r2SCAN predicts that the single-layer molybdenum disulfide/Hf0.8Mg0.2O1.8 interface (remark: a learned potential made the glass; this method failed its lab check) has a density of the insulating layer of 8.253 g/cm³ and an optical dielectric constant of the insulator of 3.931.
r2SCAN gives a palladium monotelluride/silicon(110) stack a γ_int of 0.59 J m-2.
r2SCAN+rVV10 with HSE06 band edges predicts that tetragonal Cu2ZnSiTe4(001)/rhombohedral RbDyO2(0001) (remark: 4f levels left out) has an E_v(Cu2ZnSiTe4) - E_v(RbDyO2) of -0.23 eV and an E_c(Cu2ZnSiTe4) - E_c(RbDyO2) of -4.39 eV.
r2SCAN+rVV10 with HSE06 band edges predicts that β-SiB3(010) with a monoclinic molybdenum ditelluride (001) overlayer (remark: this method failed a lab check: a barrier's change between two metals on one substrate) has an n-type Schottky barrier height of 0.63 eV and a p-type Schottky barrier height of 1.56 eV.
r2SCAN+rVV10 predicts that C2/m Ni3Sn4(001) on P-4m2 InGaSb2(001) [zincblende (100)] has a shortest interfacial contact distance of 2.34 Å and a dipole-induced potential shift at the interface of 0.03 eV.
r2SCAN+rVV10 with HSE06 band edges predicts that a vertical hafnium disulfide/WSTe heterostructure of monolayers (remark: unreliable, as it has next to no gap; this method failed a lab check: barrier for holes) has an E_v(WSTe) - E_v(HfS2) of 1.690 eV.
r2SCAN+rVV10 predicts that the FeSi-type rhodium silicide (110)–AgMg(110) interface has an ideal work of separation (W_sep) of 2.24 J m-2, a work of adhesion (capped at twice the metal surface energy) of 2.18 J m-2, a θ_c of 0 degrees and a vertical distance across the interface of 1.78 Å.
r2SCAN with HSE06 band edges gives a pentatantalum trisilicide/silicon(111) stack, with segregated Se (remark: this method failed its lab check) an n-type Schottky barrier height of 0.30 eV and a p-type Schottky barrier height of 0.82 eV.
r2SCAN+rVV10 predicts that CsCl-type TiTc(110) on orthorhombic indium(I) bromide (010) has a shortest interfacial contact distance of 2.58 Å and a dipole-induced potential shift at the interface of 1.43 eV.
r2SCAN+rVV10 with HSE06 band edges predicts that B3 beryllium telluride (110)/cubic magnesium germanide (111) has an E_v(BeTe) - E_v(Mg2Ge) of -1.99 eV and an E_c(BeTe) - E_c(Mg2Ge) of -0.03 eV.
r2SCAN+rVV10 with HSE06 band edges predicts that tetragonal Cu2ZnSiTe4(001)/tetragonal PZT 50/50 (110) [perovskite (100)] has an E_v(Cu2ZnSiTe4) - E_v(Pb2ZrTiO6) of 1.46 eV.
r2SCAN+rVV10 with HSE06 band edges gives tetragonal barium tungstate (001)/cubic zinc gallate (100) an E_v(BaWO4) - E_v(ZnGa2O4) of 0.06 eV and an E_c(BaWO4) - E_c(ZnGa2O4) of 1.85 eV.
r2SCAN+rVV10 gives tetragonal InGaSb2(112) [zincblende (110)] on t-HfO2(100) a separation work of 0.84 J m-2, a shortest interfacial contact distance of 1.82 Å and a dipole-induced potential shift at the interface of 1.31 eV.
r2SCAN+rVV10 with HSE06 band edges predicts that cubic lead titanate (100)/tetragonal barium titanate (100) has an E_v(PbTiO3) - E_v(BaTiO3) of 0.67 eV and an E_c(PbTiO3) - E_c(BaTiO3) of 0.09 eV.
r2SCAN with HSE06 band edges gives a nickel monosilicide/gallium arsenide (001) stack (remark: this method failed a lab check: a barrier's change between two contacts on one III–V crystal; this method failed a lab check: a barrier's change between two nitrides or other such compounds on Si or Ge) an n-type Schottky barrier height of 0.52 eV and a p-type Schottky barrier height of 0.71 eV.
r2SCAN+rVV10 gives tetragonal molybdenum dioxide (101) on tetragonal CdZnTe2(100) [zincblende (110)] a shortest interfacial contact distance of 2.35 Å and a dipole-induced potential shift at the interface of -0.91 eV.
r2SCAN gives a niobium/gallium nitride (10-10) stack a γ_int of 0.74 J m-2.
HSE06 gives tetragonal AlInP2(112) [zincblende (110)]/tetragonal copper aluminum diselenide (110), coincidence cell 2 (remark: not checked against measurements) an E_v(AlInP2) - E_v(CuAlSe2) of 0.03 eV and an E_c(AlInP2) - E_c(CuAlSe2) of -0.09 eV.
r2SCAN+rVV10 with HSE06 band edges gives orthorhombic antimony selenide (101) with an orthorhombic YGe(010) overlayer (remark: this method failed a lab check: a barrier's change between two metals on one substrate) an n-type Schottky barrier height of 0.75 eV and a p-type Schottky barrier height of 0.59 eV.
r2SCAN predicts that a Nb2Se3/gallium nitride (0001) stack has a γ_int of 1.48 J m-2.
r2SCAN+rVV10 predicts that CaF2-type nickel disilicide (110) on cubic lithium bromide (100) has a shortest interfacial contact distance of 3.18 Å and a dipole-induced potential shift at the interface of 0.34 eV.
r2SCAN gives Be impurity on a mixed (Ga,In) site at the interface between TiN(001) and In0.5Ga0.5As(001) (0.72×10¹⁴ cm⁻²) (remark: the Fermi level reaches a band edge; includes band bending; an idealized interface; this method failed its lab check on Si and Ge) an n-type SBH modulation by the interfacial dopant, relative to the undoped contact of 0.57 eV.
r2SCAN+rVV10 predicts that Cr(110) on CaMoO4(112) (scheelite structure) (remark: this method failed a lab check: a work of adhesion's change between two substrates) has an ideal work of separation (W_sep) of 1.78 J m-2, a work of adhesion (capped at twice the metal surface energy) of 1.78 J m-2 and a θ_c of 116 degrees.
r2SCAN+rVV10 with HSE06 band edges predicts that P42/mcm AgTaF6(102) on F-43m BAs(110) has an E_v(AgTaF6) - E_v(BAs) of -2.38 eV and an E_c(AgTaF6) - E_c(BAs) of 1.06 eV.
r2SCAN+rVV10 gives the molybdenum disilicide-type tungsten disilicide (001)–aluminum(001) interface an ideal work of separation (W_sep) of 2.60 J m-2, a work of adhesion (capped at twice the metal surface energy) of 2.39 J m-2, a θ_c of 0 degrees and a vertical distance across the interface of 1.96 Å.
r2SCAN+rVV10 with HSE06 band edges gives tetragonal tungsten trioxide (001)/tetragonal AgYTe2(001) an E_v(WO3) - E_v(AgYTe2) of -2.10 eV and an E_c(WO3) - E_c(AgYTe2) of -1.88 eV.
r2SCAN+rVV10 predicts that tetragonal molybdenum dioxide (001) on tetragonal platinum(II) sulfide (101) (remark: this method failed a lab check: work of separation) has a separation work of 1.36 J m-2.
HSE06 + spin-orbit coupling predicts that GaSb/Al0.5625Ga0.4375Sb on InAs(001) has an E_c(Al0.5625Ga0.4375Sb) - E_c(GaSb) of 0.364 eV, an E_v(GaSb) - E_v(Al0.5625Ga0.4375Sb) of 0.249 eV, a computed bandgap of GaSb of 0.610 eV and a computed bandgap of Al0.5625Ga0.4375Sb of 1.224 eV.
a dielectric-dependent hybrid + spin-orbit coupling predicts that the junction between K0.5Ag0.5NbO3 and LaAl0.75In0.25O3, pseudomorphic on K0.5Ag0.5NbO3(001) has an E_v(K0.5Ag0.5NbO3) - E_v(LaAl0.75In0.25O3) of 0.380 eV, a computed bandgap of K0.5Ag0.5NbO3 of 2.731 eV and a computed bandgap of LaAl0.75In0.25O3 of 6.241 eV.
r2SCAN predicts that crystalline Re3W on top of zirconia (remark: a learned potential made the glass; this method failed its lab check) has a gate electrode EWF of 4.095 eV.
r2SCAN+rVV10 gives Fd-3m LaMg2(111) on R3m MoS2(0001) a shortest interfacial contact distance of 2.57 Å and a dipole-induced potential shift at the interface of -1.64 eV.
r2SCAN gives B-for-Ge substitution at the Al/Ge interface, Al(001) on Ge(001) (1.55×10¹⁴ cm⁻²) (remark: the Fermi level reaches a band edge; an idealized interface; this method failed its lab check) an n-type SBH modulation by the interfacial dopant, relative to the undoped contact of 0.20 eV.